{"formula": "TiNi12Ga3", "sg": "P4/mmm", "xc": "r2SCAN", "net magnetic moment μ [μB/atom]": 0.2}
{"formula": "Ca4AgIn", "sg": "P21/m", "xc": "r2SCAN", "R(450 nm) [%]": 56, "R(550 nm) [%]": 63, "R(633 nm) [%]": 66, "R(650 nm) [%]": 67}
{"formula": "CsAgDyCl₅", "sg": "C2/c", "xc": "r2SCAN+rVV10 shifted to the HSE06 gap", "static index of refraction (electronic only)": 1.72, "high-frequency relative permittivity": 2.96, "index of refraction n for 589 nm light": 1.75, "long-wavelength birefringence": 0.036, "birefringence Δn at 589 nm": 0.040, "νd": 37}
{"formula": "FrCm₂F₈", "sg": "C2/m", "xc": "r2SCAN", "mean atomic volume [A^3/atom]": 16}
{"formula": "La2YSn2", "sg": "P4/mbm", "xc": "r2SCAN", "average on-site plus induced spin moment μs per La [μB]": 0.17, "average on-site plus induced spin moment μs per Y [μB]": 0.32}
{"formula": "Gd₂OsIrP₂O₂", "sg": "P4̄m2", "xc": "r2SCAN", "ρλ figure of merit along the worst transport axis [×10⁻¹⁶ Ω m²]": 997}
{"formula": "SrLaPd4Si4", "sg": "P4/mmm", "xc": "r2SCAN", "average atomic basin volume of strontium from Bader analysis [Å³]": 17.1, "average atomic basin volume of lanthanum from Bader analysis [Å³]": 20.6, "average atomic basin volume of palladium from Bader analysis [Å³]": 19.7, "average atomic basin volume of silicon from Bader analysis [Å³]": 16.8}
{"formula": "Ti₃Ni₇P₄", "sg": "C2/m", "xc": "r2SCAN", "lightness (L*)": 78, "colour parameter a*": 0.00, "b* coordinate in CIELAB colour space": 2, "C* (CIELAB color)": 2}